* wurtzite aluminum nitride, S atom occupying a N lattice site, site fraction 1/24: DFT-PBE (remark: doubtful) ΔE_sub 4.32 eV
* Y2Sc2AlN5 (R3m), O substituting for N (next to 6 Y), 1 in 15: DFT (LDA) (remark: doubtful: it includes the strain energy of another functional's geometry) ΔE_sub -3.24 eV
* YCuZnP2 (P3m1), Sr atom occupying an Y lattice site, site fraction 1/6: PET-OMat-S (machine-learned potential) ΔE_sub 1.24 eV
* SnGe7 (Cm), Ga substituting for Sn, 1 in 4: optB86b-vdW (remark: doubtful: it includes the strain energy of another functional's geometry) ΔE_sub -0.21 eV